Task: estimate the PBEsol result for a (100) slab of S1 Sb4 Sc5 [I4/mmm] (8.1 Å thick layer).
Answer: surface energy per unit area 1.08 J m⁻²

Q: What does HSE06 give for a (001) slab of Eu1 Ni1 Si2 [Cmcm] (4.0 Å thick layer) (remark: not the ground state; doubtful: it includes the strain energy of another functional's geometry)?
A: The surface energy per unit area is 1.21 J m⁻².

Q: What does EAM (force field) give for a (100) slab of Al1 Au8 [C2/m] (13.2 Å thick layer)?
A: The surface energy per unit area is 1.16 J m⁻².

Task: estimate the SevenNet-0 (machine-learned potential) result for a (10$\bar{1}$0) slab of La3 Pt1 Rh2 Sn3 [P$\bar{6}$2m] (12.9 Å thick layer).
Answer: surface energy per unit area 0.80 J m⁻²